PBEsol on HSE06 geometries run on α-quartz SiO2 in P3221, Zr on Si's site next to a vacancy of O, charge +1, spin 1/2, about C1 symmetry, nucleus: O with 2 Si at 1.60 to 1.61 Å, 3.83 Å from the atom with the most spin (remark: this charge is never the stable one) finished: ¹⁷O A_iso = -3.42 MHz, anisotropic part b of the ¹⁷O hyperfine interaction (A∥ = a_iso + 2b) = -0.88 MHz, ¹⁷O nuclear quadrupole coupling e²Qq/h = -5.07 MHz, Voronoi atomic spin population ρ = 0.005 electrons